Calculated properties

formula  system  method  remark  log10 of the rate coefficient in s⁻¹ for crossing the barrier out of the adsorbed state at 100 °C  log10 of the rate coefficient in s⁻¹ for crossing the barrier out of the adsorbed state at 200 °C  log10 of the rate coefficient in s⁻¹ for crossing the barrier out of the adsorbed state at 300 °C  log10 of the rate coefficient in s⁻¹ for crossing the barrier out of the adsorbed state at 400 °C
hydroxylated α-cristobalite SiO2(101) with 4.9 single silanols per nm²  reaction O-H* + Fe(iPr-amd)2 → O-Fe(iPr-amd)* + HiPr-amd (first ligand exchange; iPr-amd = N,N'-diisopropylacetamidinato), 1.63 nm² surface cell  transition-state theory on HSE06-D3(BJ)//r²SCAN+rVV10  r2SCAN+rVV10 missed its lab check on barriers; the products lie above the transition state  10.5  10.9  11.2  11.4